Computed values

C3Te2 [Cmce], at 2 GPa / rev-vdW-DF2 / volume 20 Å³/atom
SnAu2Mn [Fm-3m], +1.5% uniaxial strain along [111], other dimensions held / PBEsol / electronic DOS in a window of about ±0.2 eV centered on the Fermi energy 0.311 states/eV per atom / mean Fermi velocity ⟨vF⟩ 8.008 10⁵ m/s / spin polarization near the Fermi level -38.61 % / largest atomic spin magnetic moment 3.919 μB / magnetocrystalline anisotropy energy (MAE, easy axis positive) 0.030 meV per atom / magnetocrystalline anisotropy energy per unit volume (positive values favor an easy axis) 0.264 MJ/m³
CrB-type niobium monoboride, -2% uniaxial strain along [100] / PBEsol / electronic DOS in a window of about ±0.2 eV centered on the Fermi energy 0.238 states/eV per atom / mean Fermi velocity ⟨vF⟩ 6.131 10⁵ m/s / strain-induced change in total energy 6.262 meV per atom / uniaxial stress (+ tensile, − compressive) -9.034 GPa
EuIrPb [P4/nmm], at 4 GPa / r2SCAN / calculated VBM–CBM gap 0.0 eV
In2BaO4 [R-3m] / vdW-DF2 / wavenumber of the lowest-lying optical phonon at the Brillouin zone centre (negative if imaginary) 60.84 cm⁻¹
Ni2CoRu [Imm2], -1.5% uniaxial strain along [001] / r2SCAN / electronic DOS in a window of about ±0.2 eV centered on the Fermi energy 0.889 states/eV per atom / mean Fermi velocity ⟨vF⟩ 3.039 10⁵ m/s / spin polarization near the Fermi level -52.19 % / largest atomic spin magnetic moment 1.861 μB
Cd4Pd6SnPb [C2/m] / r2SCAN / E_f -0.4 eV per atom
Al3CoTi2 [P6_3/mmc] / EAM (force field) (remark: doubtful: it relaxed to a cell whose proportions differ from the given one's by over 8%; without LO-TO splitting) / highest-frequency Γ mode without LO–TO splitting 436 cm⁻¹
manganese tribromide (MnBr3) [R-3], spins ferromagnetic / vdW-DF-cx / largest atomic spin magnetic moment 3.869 μB
C5H3Cl2HgI2Bi [C2/c] / rVV10 / volume 22 Å³/atom
NbTiC [R3m] / PBEsol / E_f -0.6 eV per atom
PtRh5Fe2 [I4/mmm], +1.5% biaxial strain in the (001) plane / r2SCAN / perpendicular strain ε⊥ along the (001) normal -1.696 %
TiNiScSi2 [C2/m] / PET-OMat-S (machine-learned potential) / isotropic shear modulus μ (Hill approximation) 75.51 GPa / Young's modulus E in the Hill approximation 190.9 GPa / νH 0.264 / isotropic aggregate VP 7.173 km/s / S-wave velocity of the polycrystalline material 4.062 km/s / θD^el 544.5 K
calcium thioaluminate (CaAl2S4) [I4/m] / HSE06 (remark: doubtful: it includes the strain energy of another functional's geometry) / E_f -1.5 eV per atom
L12 InPt3 [Pm-3m], +0.8% uniaxial strain along [110] / LDA / calculated VBM–CBM gap 0.0 eV [observed: unstrained InPt3 (Cu3Au type, Pm-3m): band gap 0 eV (a metal, no gap)]
ZrPtS4 [P2/m], +0.5% uniaxial strain along [001] / TASK / calculated min. direct gap 1.385 eV